Calculated properties

Task: estimate the PBEsol + Landauer transport result for the Σ59 (553)[1-10] symmetric tilt grain boundary in bcc W (remark: the same calculation in r2SCAN missed its lab check).
Answer: area-specific resistance 1.50 fΩ m², R̄ 58.0 % and G/A (Landauer) 0.3868 ×10¹⁵ S/m²